Computed values

When hexafluoroacetylacetone (enol) adsorbed on α-cristobalite SiO2(101) with 4.9 Si-CH3 per nm² (coverage 0.61 per nm², intact) is calculated with r2SCAN+rVV10 (remark: not checked against measurements), the adsorption energy (negative if bound) is -0.47 eV.

We ran RPBE//rev-vdW-DF2 on the HN(CH₃)₂/Mo(321) adsorption system (remark: the same calculation in rev-vdW-DF2 missed its lab check) and found that its adsorption energy (negative if bound) is -0.70 eV and its formation energy (against CH4(g), NH3(g) and H2(g)) is 1.49 eV.

We ran HSE06-D3//r2SCAN+rVV10 on benzaldehyde adsorbed on hydroxylated α-Al2O3(0001), with 15.3 bridging OH per nm² (0.73 intact molecules per nm²) (remark: not checked against measurements) and found that its adsorption energy (negative if bound) is -0.91 eV.

We ran HSE06-D3//r2SCAN+rVV10 on TiF4 adsorbed on hydroxylated monoclinic HfO2(-111), with 2.3 terminal OH and 2.3 bridging OH per nm² (coverage 0.76 per nm², intact) (remark: not checked against measurements; distant slab atoms move, so it may depend on the cell's size) and found that its adsorption energy (negative if bound) is -2.92 eV.

When EtOH adsorbed on Si(100)-(2×1), with one H on each dimer atom (0.85 intact molecules per nm²) is calculated with RPA@PBEsol//r2SCAN+rVV10 (remark: not checked against measurements), the adsorption energy (negative if bound) is -0.23 eV.